r²SCAN run on Th₄Fe₁₃Sn₅ (P4/mbm) finished: formation energy = -0.23 eV per atom
r2SCAN+rVV10 run on C5H13NO7 (P21) finished: formation energy = -0.74 eV per atom